LAK predicts that the neutral Ti vacancy in C49 TiSi2 (Cmcm) (simulation box of 30 atoms) has a density of states within about 0.4 eV of the Fermi level of 0.253 states/eV per atom.

PW91 gives an As substitutional on Si in tetragonal Co2HfSi2 (I4/mmm) (site fraction 1/10) a density of states within about 0.4 eV of the Fermi level of 0.562 states/eV per atom.

LDA gives CoNiB (Ima2) a density of states within about 0.4 eV of the Fermi level of 1.168 states/eV per atom, a spin polarisation near the Fermi level of -4.12 % and a largest spin moment on one atom of 0.078 μB.

LDA (VWN) gives a neutral Mg vacancy (next to 9 Mg and 3 Pb) in Mg5Pb (R32) (24-atom cell) (remark: doubtful) a density of states within about 0.4 eV of the Fermi level of 0.450 states/eV per atom.